When trigonal CsFe(SeO4)2 in P-3m1 is calculated with r²SCAN+U and HSE06 (remark: has imaginary modes), the ion-clamped dielectric constant is 2.83, the refraction index is 1.68, the optical birefringence is 0.083, the below-bandgap Fresnel reflectance is 0.065, the electronic part of the polarisability (α_el) is 19.6 Å³ per formula unit and the max. polar LO freq. is 979 cm⁻¹.